{"formula": "am-HfO2 with a surface OH concentration of 6.7 per nm²", "case": "surface Hf atom (bonded to 6 O, and to Cl of the adsorbate; 1.3 Å below the adsorbate-free surface's top heavy atom) beside reacted SiH3Cl (split into SiH3 (on O) and Cl (on Hf)), coverage 0.84 per nm²", "xc": "r2SCAN on r2SCAN+rVV10 geometries", "remark": "one small patch, and a learned potential made the glass; other products may be lower", "ground-state q_Bader(Hf) [e]": 2.66, "q_Bader(Hf) with the core hole (hole charge included) [e]": 2.78}